Compound & Space group & Case & Theory & Result & expt. \\
\hline
MnCo2 & #164 & - & r2SCAN & magnetic moment per atom 2.41 Bohr magnetons per atom & - \\
gadolinium cuprate & #14 & - & r2SCAN & E_form -2.73 eV atom⁻¹ & - \\
Ni2Fe(CN)6 & P-31m & - & r2SCAN & ρ 2.99 g/cc; energy above the convex hull of competing phases 291 meV/atom; atomization energy per atom 5.64 eV atom⁻¹ & Ni2Fe(CN)6 (phase not stated): density = 1.892 g/cm³ \\
Li2Mn3CrO8 & C2/m & - & r²SCAN+U & E_form -2.15 eV atom⁻¹ & - \\
KCo4S4 & #65 & double counting: fixed, kelvin: 600 & PBEsol+DMFT at 600 K with a fixed double counting, paramagnetic & PM-state E_gap (DMFT) 0.0 eV; mass enhancement m*/m from DFT+DMFT 1.8; DMFT electronic specific heat coefficient per formula unit 63.3 mJ/(mol K²); largest dynamically screened local magnetic moment along a single axis in the paramagnetic phase (DMFT) 0.7 μ_B; largest DMFT instantaneous on-site magnetic moment (z component) 1.64 μ_B & - \\
zircon-type yttrium arsenate & - & - & diffusion Monte Carlo on cohesion (with LDA's fixed nodes) & E_coh (DMC) 5.80 eV atom⁻¹ & - \\
TlAuCl6 & #216 & - & r2SCAN & E_form -0.49 eV atom⁻¹ & - \\
K2CoVF6 & I4/mmm & - & r²SCAN+rVV10 & magnetic moment per atom 0.00 Bohr magnetons per atom & - \\
Co3IrO6 & #146 & - & r²SCAN+U & volume per atom 9.9 Å^3/atom & - \\
lithium orthoantimonate & #15 & - & HSE06 & computed minimum direct band gap 4.85 eV & - \\
TlC6F & P3m1 & - & r²SCAN+rVV10 & E_form -0.41 eV atom⁻¹ & - \\
AgCu2O4 & #58 & - & PBE & volume per atom 12.9 Å^3/atom & - \\
UCoIr5Zn & #123 & - & PBE & maximum atomic magnetic moment μ_max 2.04 μ_B; volume magnetization μ0M 0.00 T; absolute value of the spin polarization at EF 0.0 %; energy advantage of parallel spin alignment over the best alternative arrangement -24 meV per magnetic atom & - \\
Ag2TiBr6 & #162 & - & HSE06 & computed minimum direct band gap 1.82 eV & - \\
VO & P63/mmc & - & r2SCAN & E_form -1.93 eV atom⁻¹ & VO (Fm-3m): formation enthalpy = -430.95 kJ/mol, or -2.2333 eV/atom (298 K) \\
Li2ZnGe & #194 & - & r2SCAN & E_form -0.39 eV atom⁻¹ & - \\